Simulation summary

1. (101)-oriented alpha-cristobalite SiO2 with a silanol number of 4.9 OH/nm2 (all single silanols), reaction O-Si(OEt)3* + N2H4 → O-Si(OEt)2(NHNH2)* + EtOH (co-reactant's ligand exchange; following O-H* + Si(OEt)4 → O-Si(OEt)3* + EtOH; the grafted Si is bonded to one O of the surface), 1.63 nm² cell: transition-state theory on RPBE//r2SCAN+rVV10 (remark: r2SCAN+rVV10 missed its lab check on barriers; a higher saddle may lie on the way) lg(k/s⁻¹) for passage over the barrier from the adsorbed state at 300 °C -0.4, lg(k/s⁻¹) for passage over the barrier from the adsorbed state at 400 °C 1.3